Calculated properties

Within DFT-PBE, PrFe₂B₆ (Immm) is found to have an atomic volume of 9.2 Å³ per atom.

MoCl3 (R32) was studied in r²SCAN+U+rVV10, where its E_form equals -1.26 eV per atom. In experiments on MoCl3 (phase not stated), the formation enthalpy is -92.5 kcal/mol (298 K).

Within DFT-r2SCAN, Sc₂Au (Pnma) is found to have a bulk modulus K of 91 GPa.

Cu₃Mn₃O₈ (C2/m) was studied in DFT-r2SCAN, where its atomic volume equals 10.1 Å³ per atom.

Within DFT-r2SCAN, V3Mn6AlSi2 (Immm) is found to have a computed band gap of 0.00 eV.

Within DFT-r2SCAN, MnBe₄Al (F-43m) is found to have a ρ of 3.41 g/cc.

Within DFT-r2SCAN, Cs₂AgCuO₄ (Amm2) is found to have a magnetic moment of 0.00 Bohr magnetons per atom.

MnSO₄ (I4₁/amd) was studied in r²SCAN+U, where its computed band gap equals 5.40 eV.